Simulation summary

r2SCAN run on strontium zirconate (SrZrO₃) (Pmc2₁, no. 26) finished: median energy of the optical transitions = 8.914 eV
PBEsol run on Mg₂Al₃GaGe₂N₈ (Cm, no. 8) finished: median energy of the optical transitions = 7.322 eV, energy of mixing from MgGa2GeN4 and MgAl2GeN4 in the Amm2 structure = 1.018 meV/atom
r2SCAN run on LaScO₄ (Cm, no. 8) finished: median energy of the optical transitions = 8.290 eV
mBEEF run on ZrFe₂Sn (Fm3̄m, no. 225) finished: median energy of the optical transitions = 2.740 eV
TASK run on Cs₃KTe₂Cl₈I₄ (P4̄m2, no. 115) finished: median energy of the optical transitions = 5.580 eV
PBEsol run on CsMgAgS₂ (Cmme, no. 67) finished: median energy of the optical transitions = 5.673 eV
HSE06+BSE run on Zn2SnS4 (P-42m) finished: median energy of the optical transitions = 5.908 eV
r²SCANh run on zinc-blende boron phosphide finished: median energy of the optical transitions = 6.931 eV
B3LYP run on PbGe₂Si₅ (Fmm2, no. 42) finished: median energy of the optical transitions = 4.662 eV
r²SCAN+rVV10 run on AgScO₂ (C2/m, no. 12) finished: median energy of the optical transitions = 5.932 eV
TPSSh run on BaLaCuS₃ (Cmcm, no. 63) finished: median energy of the optical transitions = 6.507 eV
r2SCAN run on In₄Sn₃O₁₂ (P1, no. 1) finished: median energy of the optical transitions = 8.905 eV
SCAN+rVV10 run on MgAsSe₃ (R3̄, no. 148) finished: median energy of the optical transitions = 4.837 eV
r²SCANh run on Sr2Sc2Ag2TeSe5 (Cm) finished: median energy of the optical transitions = 5.365 eV
HSE06 run on Rh₄Bi₃PS₄ (R3, no. 146) finished: median energy of the optical transitions = 3.320 eV, energy of mixing from RhBiS and RhPS in the P213 structure = 76.90 meV/atom
r2SCAN run on cristobalite silica (P4₁2₁2, no. 92), neutral Si self-interstitial (Siᵢ), 24-atom cell finished: median energy of the optical transitions = 12.04 eV